With r2SCAN+rVV10, we obtain for C9H8CuN4O3 [P-1] an electrons per atom (filled shells, N 2p) of 3.3, a band centre from the valence band top (filled shells, N 2p) of -4.91 eV, an electrons per atom (filled shells, H 1s) of 0.6 and a band centre from the valence band top (filled shells, H 1s) of -6.08 eV.

With r²SCAN, we obtain for Pt6Pd5Ni [Immm] a magnetisation of 0.26 T and a spin polarisation at Fermi level of -24 %.